Computed values

Compound & Space group & Case & Method & Remark & Result \\
\hline
HfZrO4 & Pc & La on Zr's site next to W on Hf's site, polar orthorhombic phase, Hf and Zr in alternate (001) planes, charge -2, spin 3/2, about C1 symmetry, nucleus: Zr with 7 O at 2.05 to 2.25 Å, 3.38 Å from the atom with the most spin & HSE06 & - & net spin within the atom's Voronoi cell 0.008 electrons; s-orbital spin population in the atom's PAW sphere 0.003 electrons; d-projected spin magnetization within the atom's PAW sphere 0.006 electrons \\
the product complex of the gas-phase abstraction MoH2(EtCp)2 + OH → MoH(EtCp)2 + H2O & - & doublet & PBE0-D3(BJ)//ωB97X-D3(BJ) & not checked against measurements & relative enthalpy ΔH at 298 K (isolated reactants taken as zero) -234.5 kJ/mol \\
an interstitial O2 molecule in amorphous Ga2O3 & - & mean over sites beside voids & DD-PBE0 + transition-state theory with r2SCAN prefactors & a learned potential made the glass; not checked against measurements; only 4 of 8 sites gave a value; it may sooner change its charge at most sites; a lower hop is often missed; one hop doesn't show how mobile it is & log10 of the hop frequency (s⁻¹) of O2 over its lowest migration barrier at 100 °C, q = 0 -26.5; log10 of the hop frequency (s⁻¹) of O2 over its lowest migration barrier at 250 °C, q = 0 -15.4; log10 of the hop frequency (s⁻¹) of O2 over its lowest migration barrier at 400 °C, q = 0 -9.3 \\
zinc-blende gallium arsenide & F-43m, no. 216 & Ga antisite on the As site adjacent to Li in an interstitial position, charge -1, C3v symmetry, local vibrational mode: the highest of 3, mainly a stretch of Ga-Li & HSE06 at r2SCAN's lattice & - & vibrational wavenumber in the harmonic approximation using a cell with 64 sites and a single k point 409 cm^-1 \\
alpha-alumina & - & N on the O site adjacent to a vacancy on the O sublattice, charge +3, C2 symmetry, local vibrational mode: the only one & r²SCAN & its lab check passed, but had no case like this & ν_harm(¹⁵N) − ν_harm(¹⁴N) for isotopic substitution of the defect N -28.0 cm^-1 \\
alpha-quartz silica & - & B on the Si site adjacent to Li in an interstitial position, charge -1, spin 1/2, about C1 symmetry, nucleus: O with 2 Si at 1.60 to 1.75 Å and 1 Li at 2.09 Å, 1.75 Å from the atom with the most spin & DD-PBE0 on HSE06 geometries & this charge is never the stable one & isotropic part of the ¹⁷O hyperfine tensor -205 MHz; anisotropic part b of the ¹⁷O hyperfine interaction (A∥ = a_iso + 2b) -14.8 MHz; ¹⁷O quadrupolar coupling constant C_Q -4.76 MHz; net spin within the atom's Voronoi cell 0.115 electrons \\
bare monoclinic HfO2(-111) & - & surface Hf atom (bonded to 6 O, and to F of the adsorbate; 1.6 Å below the adsorbate-free surface's top heavy atom; one of 3 alike) beside the adsorbed product of the step WF5* → WF4* + F* (earlier: WF6 dissociates at its bond to F), coverage 0.76 per nm² & r2SCAN+rVV10 & the product may have lower forms & smallest bonded Hf–O distance 2.02 angstrom; Hf-O bond length (max) 2.22 angstrom; d(Hf–F_ads) 2.11 angstrom \\
the aqueous equilibrium [Sc(H3SiO4)(H2O)5]²⁺ ⇌ [Sc(H3SiO4)(OH)(H2O)4]⁺ + H⁺ & - & ligand, in any protonation state: silicate & r2SCAN-D4/SMD//B3LYP-D4 with 12 explicit outer waters & the same calculation in ωB97M-V/SMD missed its lab check; the method's mean absolute error on like measurements is 2.6 log units & dissociation constant (pKa, 25 °C) 0.3 \\
Al(CH2CHCH2)* → Al* + CH2CHCH2* on the Al-terminated NiAl(100) surface & - & - & optB88-vdW//rev-vdW-DF2 & this method puts whole depositions too far uphill & ΔE of reaction with adsorbates at infinite separation -0.92 eV \\
*CHNC(CH3)NCH → *CHNC(CH3)NC + *H on the Al/Ru-terminated RuAl(110) facet & - & - & harmonic transition-state theory on RPBE//rev-vdW-DF2 & - & log10 of the forward rate constant in s⁻¹ at 200 °C 12.5; log10 of the forward rate constant in s⁻¹ at 300 °C 12.6; log10 of the forward rate constant in s⁻¹ at 400 °C 12.7; log10 of the site-normalized backward rate constant in s⁻¹ at unit coverages, 300 °C 4.6 \\
low-density amorphous InGaZnO4 (4.75 g/cm³) & - & hydroxyl's O at interstitial H (charge +1) & HSE06 on r2SCAN geometries & such values missed their lab check; a learned potential made the glass; some sites aren't minima in HSE06; some sites include a lasting rearrangement of the glass & mean ¹⁷O abs(C_Q), 4 sites bonded to 1 In, 1 Ga and 1 Zn 5.83 MHz \\
GaN(0001) with 0.75 ML OH and 0.25 ML H2O on the top-layer Ga atoms & - & band of the O-H stretch of weakly hydrogen-bonded OH bonded to Ga (the lower in wavenumber of 2 such; 5 modes per cell), A_cell = 1.0 nm² & rev-vdW-DF2 & the slab has an unscreened polarization field & intensity-weighted band center in the harmonic approximation 3524 cm^-1 \\
zinc-blende ZnS(110), one H2S per outermost Zn, one in three present as SH + H & - & etch step *Zn + *SH + HCl(g) → *Zn-Cl + H2S(g) (HCl turning SH into H2S), A = 1.22 nm² per surface cell & r2SCAN+rVV10 & not checked against measurements; the reference surface relaxed to a lower form & activation barrier relative to the adsorbed state 0.43 eV; TS energy relative to separated reactants 0.06 eV; reverse activation energy from an intermediate 0.03 eV \\
amorphous In-Ga oxide (In:Ga = 1:5) & - & O atom (bonded to 3 Ga; 3.82 Å from the defect) at interstitial H (charge +1; as a hydroxyl; nearest metals Ga at 2.3 Å, Ga at 2.5 Å, Ga at 2.7 Å, In at 2.9 Å and In at 3.1 Å) & LAK on r2SCAN geometries & such values missed their lab check; a learned potential made the glass & C_Q(¹⁷O) 4.76 MHz \\
a-In-Zn-O (In:Zn = 1:1) containing an O_i defect & - & - & DD-PBE0 & a learned potential made the glass; not checked against measurements; it may sooner change its charge at most sites; a lower hop is often missed; the sites that gave a value needn't be typical & standard deviation over sites of the lowest single-hop barrier (charge -2, the spare oxide ion moves on) 0.25 eV \\
Ti on Al's site with added H near the interface of amorphous Al2O3 on amorphous InGaZnO4 & - & 1.3 Å into the amorphous Al2O3 from interface 1 & r²SCAN & one site in one model; the passivant doesn't stay bonded at the defect; its depth differs with its charge; not checked against measurements & H binding energy with E_F at the valence band edge of a-InGaZnO4 (free-atom reference, positive = bound) 4.42 eV; binding energy of H relative to a free H atom (positive if bound), Fermi level at midgap of amorphous InGaZnO4 3.66 eV; H binding energy with E_F at the conduction band edge of a-InGaZnO4 (free-atom reference, positive = bound) 2.91 eV \\
the reaction Co(Me-amd)2(g) + 1/2 CH3OH(g) → Co(s) + 4 HCN(g) + 1/2 CO(g) + 4 CH4(g) & - & Me-amd: N,N'-dimethylacetamidinate & ωB97M(2) with measured sublimation enthalpies & the same calculation in ωB97M-V missed its lab check & ΔH_r at 298 K 1.46 eV \\
amorphous In-Ga-Zn oxide (In:Ga:Zn = 5:1:6) & - & O atom (bonded to 4 Zn; 3.81 Å from the defect) at interstitial H (charge -1; as a hydroxyl; nearest metals Zn at 2.3 Å, Zn at 2.6 Å, In at 2.7 Å, In at 2.9 Å and In at 2.9 Å) & r²SCAN & not checked against measurements; a learned potential made the glass; it may ionize in a larger cell; metals trap two of the electrons, and in HSE06 such forms are almost never as stable as charge +1; includes a lasting rearrangement of the glass; without the cell's charged background, about 0.2 eV higher per unit of positive charge; with the core hole its sign may differ & initial-state O 1s core-level binding energy shift relative to the O average in the defect-free film 0.42 eV; O 1s BE shift (initial state only, same atom, defective minus pristine) -0.15 eV \\
SiHMe3 adsorbed on fluorinated bixbyite Y2O3(111), with 3.1 bridging F per nm² & - & 0.52 intact molecules per nm² & r2SCAN+rVV10 & - & deformation energy of the substrate 0.10 eV; adsorbate preparation energy 0.07 eV; adsorbate-surface interaction energy E_int at the adsorbed geometry -1.05 eV; nonlocal correlation contribution to the adsorption energy (dispersion) -0.38 eV \\
zinc-blende Si0.5Ge0.5 & - & Mn on the Si site, an ordered alloy, charge -2, spin 5/2, about Td symmetry, nucleus: Si with 4 Ge at 2.37 to 2.41 Å, 3.94 Å from the atom with the most spin, mean of 12 alike & HSE06 & the isotropic part lacks core polarization & ²⁹Si A-tensor principal component of least magnitude -4.14 MHz; intermediate-magnitude principal value of the ²⁹Si hyperfine tensor -4.25 MHz; ²⁹Si HF tensor principal value A_ii (largest in magnitude) -5.30 MHz \\
amorphous In-Ga-Zn oxide (In:Ga:Zn = 5:1:3) & - & Zn atom (bonded to 5 O; 3.90 Å from the defect) at an O vacancy (charge +2; the missing O was bonded to 2 In and 2 Zn; nearest metals Zn at 1.8 Å, Zn at 2.0 Å, In at 2.4 Å, In at 2.4 Å and Ga at 3.1 Å) & r²SCAN & not checked against measurements; a learned potential made the glass; includes a lasting rearrangement of the glass; without the cell's charged background, about 0.2 eV higher per unit of positive charge; with the core hole its sign may differ & initial-state Zn 1s core-level binding energy shift relative to the Zn average in the defect-free film -0.13 eV; Zn 1s BE shift (initial state only, same atom, defective minus pristine) -0.06 eV \\
a single Ru adatom at a close-packed step of Ag(100) & - & - & transition-state theory on r2SCAN+rVV10 & this method missed its lab check on barriers; the adatom is metastable, as it's lower once it enters or rearranges the surface & intralayer hop rate per path on the terrace, 25 °C 2.4 s⁻¹; intralayer hop rate per path on the terrace, 100 °C 670 s⁻¹; intralayer hop rate per path on the terrace, 250 °C 420000 s⁻¹; intralayer hop rate per path on the terrace, 400 °C 1.5e+07 s⁻¹ \\
H/Si(100)-(2×1) at 1 ML coverage (one H on each dimerized Si) & - & band of the O-C stretch of CH3 bonded to O (the lower in wavenumber of 2 such; one mode per cell) at the reacting site after the step Si-H* + Hf(OMe)4 → Si-Hf(OMe)3* + MeOH, A_cell = 1.2 nm² & r2SCAN+rVV10 & not checked against measurements; the product may have lower forms & infrared intensity per cell for polarization perpendicular to the surface 1.4 km/mol \\
the reaction Rh(MeCp)(chd)* → Rh(cyclo[CH2CHCHCHCHCH])(MeCp)* + H* on Rh(111) precovered with 1.3 (MeCp) per nm² & - & 1.57 nm² cell, chd: 1,3-cyclohexadiene & RPBE//rev-vdW-DF2 & any barrier to entering the layer is left out & transition-state level on the energy profile, with the gas-phase reactant as zero 1.57 eV \\
cubic diamond (carbon) & - & Be substitutional adjacent to a Sn substitutional, minimum-energy configuration at every charge state & DD-r2SCAN & - & minimum principal component of the elastic dipole tensor, charge state -1, Fermi level at the valence band maximum (positive for expansion) 39.4 eV; elastic dipole tensor, middle principal component, q = -1, E_F at VBM, positive if the defect expands the lattice 59.8 eV; highest principal component of the elastic dipole tensor, P_max (charge state -1, Fermi level at the valence band maximum, positive for expansion of the host) 59.8 eV \\
dissociation of aqueous [Ba(C2H6O7P2)(H2O)7] into [Ba(C2H5O7P2)(H2O)6]⁻, H⁺ and H2O & - & ligand, in any protonation state: 1-hydroxyethane-1,1-diphosphonate & PBE0-D3(BJ)/SMD//B3LYP-D4 with 12 explicit outer waters & the same calculation in ωB97M-V/SMD missed its lab check; the method's mean absolute error on like measurements is 2.2 log units & dissociation constant (pKa, 25 °C) 9.7 \\
V_O near the interface of orthorhombic HfO2 with its (100) face on amorphous Al2O3 & - & o-HfO2, d = 5.8 Å from interface 2, 3 Hf neighbours & HSE06 & one site in one model; a metastable level; this method missed its lab check & trap level E_t(0/-1) referenced to E_V of orthorhombic HfO2 5.44 eV; (0/-1) defect level below E_C of o-HfO2 0.59 eV; (0/-1) charge transition level above the VBM of amorphous Al2O3 4.88 eV; CTL (0/-1) depth below the a-Al2O3 CBM 0.56 eV; trap level E_t(-1/-2) referenced to E_V of orthorhombic HfO2 5.35 eV; (-1/-2) defect level below E_C of o-HfO2 0.69 eV \\
(OH + H)/AlN(10-10) at full coverage (one OH atop each surface Al, one H atop each surface N) & - & band of the bend of NH bonded to three Al (mixed with the Mo-O stretch of O bonded to Mo; the highest in wavenumber of 3 such; one mode per cell) at the reacting site after the step O-H* + MoO2Cl2 → O-MoO2Cl* + HCl, A_cell = 0.9 nm² & r2SCAN+rVV10 & the product may have lower forms & proportion of the band due to the named motion 75 % \\
extra Sn atom in OSG (SiCOH) with a CH3:Si ratio of 1:3 & - & charge state +1, E_F at midgap, averaged over the lowest-energy site of each cell & DD-PBE0 on r2SCAN geometries & not checked against measurements; the glass is a bond-switching model & solution energy relative to an isolated Sn atom -0.93 eV \\
zinc-blende silicon carbide & - & Al on the Si site adjacent to a C antisite on the Si site, 3C polytype, charge -1, Cs symmetry, local vibrational mode: the 2nd highest of 4, mostly of atoms other than the defect's C, in a phonon gap & HSE06 at r2SCAN's lattice & its lab check passed, but had no case like this & harmonic vibrational wavenumber 721 cm^-1 \\
single Ta adatom on Al(111) with both in-plane lattice constants reduced by 1.5% & - & - & r2SCAN+rVV10 & - & shortest distance to an Al atom at the most stable adsorption site 2.36 angstrom; adsorption height at the most stable site, measured from the clean surface's topmost atom 1.56 angstrom; absolute value of the Hirshfeld-projected spin moment on the adatom, most stable site 0.00 μB \\
Ti substituting for Hf at the 180° domain wall on (010) in ferroelectric orthorhombic (Pca2_1) Hf0.5Zr0.5O2 & - & wall propagation with O ions staying in their original cation tetrahedra, tetragonal pattern conserved, in-register polar layers, layer-by-layer cation alternation along the c axis, defect in charge state 0 at (0, 0, 0) of the nonpolar parent phase's cell, 1 defect per 53 Å² of domain wall & LDA on r2SCAN+rVV10 geometries & not checked against measurements & largest overall uphill energy for the domain wall to get past the defect, easier of the two directions 0.221 eV; overall DW propagation barrier across the defect site (harder direction) 0.223 eV \\